At the strained cells' stresses (r2SCAN+rVV10) level, Sn$_6$Ge$_7$Te$_{10}$S$_3$ in R3 (temperature: 300, bands: hse06, carriers: holes, doping: 19) shows a longitudinal elastic stiffness given to AMSET of 62 GPa.

According to r2SCAN meta-GGA, a (010)-oriented Rh$_2$NiY$_3$ surface in Cmcm (spin-restricted) has a workfunction of 2.96 eV.

At the r2SCAN+rVV10 level, DyCsSb$_2$Te$_5$ in Pnma shows an elastic shear modulus of 14 GPa and an elastic modulus (E) of 37 GPa.

According to DFT (PBEsol), a (210)-oriented AlCu$_2$Ca surface in Pna2$_1$ has a specific surface energy of 1.18 J/m^2.